Simulation summary

[optB88-vdW] RhIn2(311) in Fm-3m, #225, film 11.4 angstroms in thickness (remark: doubtful): density of states within about 0.2 eV of the Fermi energy = 0.568 states/eV per atom
[PET-MAD-S 1.6 (machine-learned potential)] ordered In0.25Ga0.75As0.5Sb0.5 in Fmm2, #42: formation energy from the elements = -0.30 eV atom⁻¹
[r2SCAN] RuRh2Ga3 in P4/mmm, (101) surface, 8.5 Å film: density of states within about 0.2 eV of the Fermi energy = 0.465 states/eV per atom
[PBEsol] V4MnAl in P4/mmm: density of states within about 0.2 eV of the Fermi energy = 1.119 states/eV per atom, shear modulus (VRH average) = 65.21 GPa, Hill-averaged Young's modulus = 175.8 GPa, C11 = 282.3 GPa, C12 = 149.7 GPa, C13 = 159.9 GPa
[rVV10] AuNbS3 in P2_1/m, #11: volume per atom = 22.0 A^3/atom
[HSE06] Y3CuGeSe7 in P6_3, #173, Pb dopant on a Cu site (Pb_Cu), 1 in every 4 substituted: theoretical maximum bandgap in the neighbourhood of the Fermi energy = 1.273 eV, theoretical electronic gap between occupied and empty levels = 0.000 eV
[r2SCAN] FePt4Ni4 in I4/mmm, #139, neutral Pt-site vacancy (V_Pt), 27-atom supercell, referenced to the pure elements: ΔEf = 2.00 eV
[r2SCAN] RhGe4 in P3_121, #152, In dopant on a Ge site (In_Ge) (site 1 of 3), 1 in every 24 substituted: substitution energy = 0.06 eV
[r2SCAN] ordered Zr0.5Ti0.5As(11-20) in P-3m1, #164, film 5.5 angstroms in thickness: work function φ = 4.20 eV
[r²SCAN+D3(BJ)] MgWO4 in C2/c, #15, 2D form, layer count 1: directionally averaged hole effective mass (harmonic mean) = 1.021 mₑ
[PBEsol] cubic perovskite KTaO3, As dopant on a Ta site (As_Ta), 12.5% As substitution: optical transition energy (median) = 6.003 eV
[TM] Li2PdI6, Mg dopant on a Li site (Mg_Li) in a sheet, 1 in every 8 substituted: work function φ = 5.39 eV